| Formula | Symmetry | System | Method | Result |
|---|---|---|---|---|
| ordered CdSe0.5Te0.5 | P3m1, no. 156 | +3% (0001) biaxial strain | PET-OMat-S (machine-learned potential) | lowest optical phonon at the zone centre (negative if imaginary) 32.52 cm⁻¹ |
| CaCuP | P63/mmc | +3% uniaxial strain along [0001], other dimensions held | PET-OMAD-S (machine-learned potential) | lowest optical phonon at the zone centre (negative if imaginary) 92.71 cm⁻¹ |
| F2 Pb1 S2 Zr1 | P4mm, no. 99 | - | PBEsol | energy of formation -2.0 eV per atom |
| Al1 Ga1 In2 N4 | I-4, no. 82 | - | SevenNet-l3i5 (machine-learned potential) | energy of formation -0.4 eV per atom |
| Rh | Fm-3m | - | r²SCAN | density of states within about 0.2 eV of the Fermi level 1.282 states/eV per atom; mean Fermi velocity 6.243 10⁵ m/s |
| ordered Al0.75In0.25P | P-43m, no. 215 | +1% (001) biaxial strain | SevenNet-l3i5 (machine-learned potential) | volume 22 Å³ per atom |
| Al2 La1 O6 Sc1 | Fm-3m, no. 225 | - | PW91 | computed band gap 1.8 eV |
| WS3 | P6/mmm | - | GFN1-xTB (tight binding) | volume 28 Å³ per atom |